HSE06 gives Zn₆CuRuCaSr (Cm) (remark: doubtful: it includes the strain energy of another functional's geometry) a ΔH_mix relative to Sr₂RuCuZn₆ (C2/m) and Ca₂RuCuZn₆ (C2/m) of 2.676 meV/atom.